DFT results

the study of adsorption in BEEF-vdW (on RPBE's structures) gives Sr$_{2}$Ni$_{3}$(0001) (R-3m) a BEEF-vdW ensemble uncertainty in the N adsorption energy of 0.38 eV.
the study of adsorption in BEEF-vdW (on RPBE's structures) gives Fe$_{2}$RuRh(110) (Fm-3m) (slab: large) a BEEF-vdW ensemble uncertainty in the N adsorption energy of 0.29 eV, a BEEF-vdW ensemble uncertainty in the O adsorption energy of 0.28 eV and a BEEF-vdW error estimate for the adsorption energy of nitrogen relative to that of oxygen of 0.19 eV.
the study of adsorption in BEEF-vdW (on RPBE's structures) predicts that Th$_{2}$Co$_{2}$In(201) (P4/mbm) has a BEEF-vdW ensemble uncertainty in the N adsorption energy of 0.36 eV.
the study of adsorption in BEEF-vdW (on RPBE's structures) predicts that Li$_{2}$NiGe(110) (F-43m) (slab: large) has a BEEF-vdW ensemble uncertainty in the N adsorption energy of 0.36 eV.
the study of adsorption in BEEF-vdW (on RPBE's structures) gives the (110) surface of YTc4Ge2 (P42/mnm) a BEEF-vdW ensemble uncertainty in the N adsorption energy of 0.25 eV.
the study of adsorption in BEEF-vdW (on RPBE's structures) predicts that La$_{2}$NiCu$_{2}$(010) (Cmcm) has a BEEF-vdW ensemble uncertainty in the N adsorption energy of 0.28 eV.